With r2SCAN, we obtain for F on O's site next to N on O's site in monoclinic ZrO2 (P21/c) (charge 0, on the O site with 3 Zr at 2.05 to 2.16 Å and the O site with 4 Zr at 2.15 to 2.27 Å) a mean Bader charge per atom for 2 Zr atoms lying 1.8 Å from the defect center of 2.61 e, a net Bader charge of one oxygen atom located 2.7 Å from the center of the defect, for the lower-valued of 2 kinds of site there of -1.36 e, a Bader charge of one O atom 2.7 Å from the defect center (higher value of the 2 types at that distance) of -1.30 e, a Bader atomic charge at a single Zr site (distance to defect centre: 2.8 Å) of 2.63 e, a Bader atomic charge at a single O site (distance to defect centre: 2.8 Å) of -1.35 e and a Bader atomic charge at a single O site (distance to defect centre: 2.9 Å) of -1.35 e.